crystal; space group; method; result
CaIr2Ge2; I4/mmm; r2SCAN; "unscreened Drude plasma frequency ħω_p 4.34 eV; smallest principal Drude plasma energy ħω_p 3.85 eV; energy of the lowest-lying plasmon 16.04 eV; absorptance averaged over the solar spectrum in the opaque limit 51 %; fraction of daylight transmitted by a 10-nm-thick film 31 %; hyperbolic bandwidth 0.00 eV"
V6NS2; C2/m; r2SCAN; "magnitude of the S quadrupole coupling constant 3.42 MHz; highest ν_NQR(S) 1.84 MHz"
SrSbAs; P21/m; r2SCAN+rVV10; "magnitude of the Sb quadrupole coupling constant 520 MHz; highest ν_NQR(Sb) 155 MHz; Vzz at the As nucleus 24.3 ×10²¹ V/m²; EFG asymmetry (As) 0.81; magnitude of the As quadrupole coupling constant 183 MHz; highest ν_NQR(As) 101 MHz"
Ac3PN5; I4/mcm; HSE06; calculated Eg (one spin channel) 3.17 eV
C14H8AsF8N3S; C2/c; r2SCAN+rVV10; "2p-projected electron count per F site in the occupied bands 5.5; normalized first moment of the occupied F 2p projected density of states about the VBM -4.50 eV"
FrLaS2; P63/mmc; HSE06; "calculated minimum vertical gap between the valence and conduction bands 3.55 eV; calculated electronic band gap Eg with SOC included 3.24 eV; calculated direct gap Eg,dir with spin-orbit coupling included 3.44 eV"
LaHfB4; P6/mmm; r2SCAN; "interband part of Im ε(ω) at a photon energy of 0.5 eV 16; interband part of Im ε(ω) at a photon energy of 0.75 eV 18; interband part of Im ε(ω) at a photon energy of 1 eV 15; interband part of Im ε(ω) at a photon energy of 1.25 eV 15; interband part of Im ε(ω) at a photon energy of 1.5 eV 12; interband part of Im ε(ω) at a photon energy of 2 eV 20"
Ca5Sn2; Cccm; r2SCAN; dNN(Ca–Sn) 3.14 Å